According to DFT (LDA), orthorhombic MoS3 (molybdenum trisulphide) in Imma (remark: without LO-TO splitting) has a highest optical phonon frequency at Γ of 483 cm^-1.

At the hybrid DFT (HSE06) level, tetragonal Pd4Ni in I4/mmm shows a D(E) averaged from about 0.2 eV below to about 0.2 eV above EF of 0.477 states/eV per atom, a spin polarisation near the Fermi level of -59.37 % and a maximum local spin moment of 1.367 Bohr magnetons.

According to DFT (PBEsol), orthorhombic W3Ag in Immm (remark: without LO-TO splitting) has a highest optical phonon frequency at Γ of 220 cm^-1.

At the optB86b-vdW level, rhombohedral Ru4GeSi3 in R3 (at 4 GPa) shows an average volume per atom of 13.3 Å³ per atom.